{"formula": "ZnTl2LiCl5", "sg": "Cmc21", "xc": "r²SCAN+rVV10", "average Bader volume per Li atom [Å^3]": 3.8, "average Bader volume per Tl atom [Å^3]": 29.3, "average Bader volume per Zn atom [Å^3]": 12.2, "average Bader volume per Cl atom [Å^3]": 30.6}
{"formula": "IrCa4O6", "sg": "R-3c", "xc": "r²SCAN", "average Bader volume per Ca atom [Å^3]": 11.7, "average Bader volume per Ir atom [Å^3]": 11.6, "average Bader volume per O atom [Å^3]": 13.6}
{"formula": "Mg6CaSr2", "sg": "P6/mmm", "xc": "r²SCAN", "average Bader volume per Sr atom [Å^3]": 23.9, "average Bader volume per Ca atom [Å^3]": 18.4, "average Bader volume per Mg atom [Å^3]": 36.2}
{"formula": "CuNi2Sr2", "sg": "Immm", "xc": "r²SCAN", "average Bader volume per Sr atom [Å^3]": 19.9, "average Bader volume per Ni atom [Å^3]": 21.8, "average Bader volume per Cu atom [Å^3]": 21.6}
{"formula": "Y3Rh4B4C3", "sg": "I4/mmm", "xc": "r²SCAN", "average Bader volume per Y atom [Å^3]": 13.8, "average Bader volume per Rh atom [Å^3]": 16.3, "average Bader volume per B atom [Å^3]": 5.6, "average Bader volume per C atom [Å^3]": 16.9}
{"formula": "Ca2CuNiN2", "sg": "Pmmm", "xc": "r²SCAN", "average Bader volume per Ca atom [Å^3]": 12.7, "average Bader volume per Cu atom [Å^3]": 17.3, "average Bader volume per Ni atom [Å^3]": 18.0, "average Bader volume per N atom [Å^3]": 14.3}
{"formula": "UMnSe3", "sg": "Cmcm", "xc": "r²SCAN", "average Bader volume per Mn atom [Å^3]": 12.2, "average Bader volume per U atom [Å^3]": 20.3, "average Bader volume per Se atom [Å^3]": 27.7}
{"formula": "FeSc4Te", "sg": "C2/c", "xc": "r²SCAN", "average Bader volume per Sc atom [Å^3]": 16.1, "average Bader volume per Fe atom [Å^3]": 28.6, "average Bader volume per Te atom [Å^3]": 39.1}